{"compound": "CrB-type ZrAl", "space_group": "Cmcm", "system": "Ta-for-Zr substitution, 1 in 12", "method": "optB88-vdW", "remark": "doubtful: it includes the strain energy of another functional's geometry", "substitution energy [eV]": 0.7}
{"compound": "tetragonal ordered Zr4PtIn1.5Ga1.5", "space_group": "I4/mmm", "method": "r²SCAN", "volume [Å³/atom]": 20}
{"compound": "hexagonal Pd3Au3Ag", "space_group": "P63/m", "method": "EAM (force field)", "volume [Å³/atom]": 16}
{"compound": "YIrAl4Si2", "space_group": "P4/mmm", "system": "Ag substituting for Ir, 1 in 4", "method": "r²SCAN", "density of states within about 0.4 eV of the Fermi level [states/eV per atom]": 0.293}
{"compound": "tetragonal NbRu3Ge2(110)", "space_group": "P4/mmm", "system": "8.5 Å film", "method": "HSE06", "theoretical band gap [eV]": 0.0}
{"compound": "orthorhombic Sc4PdGa3", "space_group": "Pmm2", "system": "Nb-for-Sc substitution (next to 7 Ga), 1 in 16", "method": "vdW-DF2", "density of states within about 0.4 eV of the Fermi level [states/eV per atom]": 0.841}
{"compound": "rhombohedral In5NAs3Sb(11-20)", "space_group": "R3m", "system": "4.2 Å film", "method": "r²SCAN", "surface energy [J/m2]": 0.3}
{"compound": "tetragonal MnAlSi(110)", "space_group": "I4mm", "system": "6.4 Å film", "method": "vdW-DF-C09", "work function [eV]": 4.4}
{"compound": "PtNi5Al6", "space_group": "Cmmm", "system": "(010) surface, 18.5 Å film", "method": "HISS", "density of states within about 0.2 eV of the Fermi level [states/eV per atom]": 0.292}
{"compound": "monoclinic ordered In0.5Ga0.5S0.5Te0.5", "space_group": "Pm", "system": "Bi-for-Te substitution (4-fold site), 1 in 8", "method": "SCAN+rVV10", "remark": "doubtful: the moment doesn't fit the electron count, so bands are partly filled on this k-mesh", "theoretical widest gap near the Fermi level [eV]": 0.545, "theoretical gap between filled and empty levels [eV]": 0.000}
{"compound": "MgHgS2", "space_group": "Pna21", "system": "(100) surface, 10.6 Å film", "method": "TASK", "theoretical smallest direct gap [eV]": 2.797}
{"compound": "Au3Sn2Sb", "system": "(110) surface slab, about 13 Å thick (on the ordered crystal's own axes), with In for the outermost Sn", "method": "HISS", "density of states within about 0.2 eV of the Fermi level [states/eV per atom]": 0.297}
{"compound": "tetragonal Ba2CuGe2O7", "space_group": "P-421m", "method": "vdW-DF2", "theoretical band gap [eV]": 0.5}
{"compound": "orthorhombic NiCu(100)", "space_group": "Pnma", "system": "10.5 Å film", "method": "r²SCAN", "remark": "doubtful", "net moment [μB/atom]": 0.3}
{"compound": "double perovskite CaHe2ZrF6", "system": "neutral Ca vacancy defect, 40-atom cell, from the pure elements", "method": "r²SCAN+D3(BJ)-ATM", "remark": "doubtful: the cell's symmetry or starting geometry may have kept it from a lower structure", "defect formation energy [eV]": 16.8}
{"compound": "orthorhombic Ca2Cu4GeAs3", "space_group": "C222", "system": "Pb-for-As substitution (4-fold site), 1 in 9", "method": "PBEsol", "substitution energy [eV]": 1.1}